Computed values

DFT-LDA predicts that cubic LaAlO3 in Pm-3m has a theoretical band gap of 3.2 eV. In the lab, LaAlO3 (perovskite) shows a band gap of 5.6 eV (d-state bandgap).